DFT results

When unstrained OsSi (P213) is measured, the band gap is 0.34 eV (direct). Calculations on B20 osmium monosilicide (biaxial ε_∥ = -1%, (111) plane) with GW (G₀W₀@PBE) yield a calculated smallest direct gap of 0.852 eV.